We ran r2SCAN meta-GGA on orthorhombic Cu1 Fe2 Ni1 (space group Pmmm) and found that its electrons per atom (filled shells, Fe 3d) is 6.7, its band centre from the Fermi level (filled shells, Fe 3d) is -2.93 eV, its electrons per atom (filled shells, Ni 3d) is 8.8, its band centre from the Fermi level (filled shells, Ni 3d) is -2.39 eV, its electrons per atom (filled shells, Cu 3d) is 9.7 and its band centre from the Fermi level (filled shells, Cu 3d) is -3.44 eV.